Calculated properties

Ba2Zr3O8 (C2/m) was studied in PBEsol (remark: doubtful), where its directional harmonic mean hole mass ⟨1/mh*⟩⁻¹ equals 2.683 m_0.